Calculated properties

Crystal, Space group, System, Method, Remark, Result
CaCu₂Sb₂Sr, "P3̄m1, #164", -1% [0001] uniaxial strain, PBE, -, length of lattice vector a 4.519 Å; c lattice constant 8.472 Å; D_calc 5.523 g/cm3; mean nearest-neighbour distance 2.853 Å; shortest Ca–X distance (X in the first shell) 3.255 Å; longest Ca–neighbour distance in the first coordination sphere 3.301 Å
B₄N₃Sb, "Cm, #8", -, PET-OMat-S (machine-learned potential), -, volume 11.1 Å³ per atom
orthorhombic tungsten semicarbide, -, -, r2SCAN, -, lowest zone-centre optic mode frequency (negative when imaginary) 98.08 1/cm
GdGa2AlO6, Cm, -, MACE-MPA-0 (machine-learned potential), -, volume 12.3 Å³ per atom
AlInPt, "F4̄3m, #216", -, LDA, -, lowest zone-centre optic mode frequency (negative when imaginary) 168.1 1/cm
Au2CoGeO4, Pc, -, PBE+U, -, length of lattice vector a 5.978 Å; b lattice parameter 6.362 Å; c lattice constant 8.811 Å; conventional-cell β 131.3 deg
FeB-type titanium monosilicide, -, "(001) biaxial strain, ε∥ = +2.25%, ε⊥ = 0", revPBE, -, electronic DOS in a window of about ±0.2 eV centered on the Fermi energy 0.326 states/eV per atom
AsGaInP, "Cm, #8", -2% (010) biaxial strain, PBEsol, -, strain energy 8.620 meV/atom; direction-averaged in-plane stress σip (positive for tension) -2.839 GPa
Cu₃InO₇Sr₂, "Pmmm, #47", -, PBEsol, -, volume 12.2 Å³ per atom
Pt₂S₂SeTe, "P3m1, #156", -, PBE, doubtful: it includes the strain energy of another functional's geometry, E_form 0.11 eV atom⁻¹
K₃Nb₂O₉Ta, "Amm2, #38", +3% (100) biaxial strain, PBEsol, doubtful, harmonic mean of the directional hole effective masses 1.652 m₀
AlCNa₃Se, "Ima2, #46", +2% (001) biaxial strain, MACE-MPA-0 (machine-learned potential), -, strain energy 2.340 meV/atom; direction-averaged in-plane stress σip (positive for tension) 0.785 GPa